DFT results

Within ωB97M-V/SMD//B3LYP-D4, the first transition state in aqueous cleavage of the Ge-Si bond of GeH(OH)2-SiH3 (cluster model of SiGe) by OH⁻ with N(CH3)4⁺ (3 further explicit waters, etchant at 1 mol/L, its parts already together, associative path; at this point: Ge-O forms and 2 H transfers) is found to have a Ge-Si Wiberg bond order (bond to the leaving group) of 0.94, an intrinsic atomic orbital charge on the central Ge of 0.99 e, an intrinsic atomic orbital charge on the leaving Si of 0.41 e and a Ge-O Wiberg bond order (forming bond) of 0.20.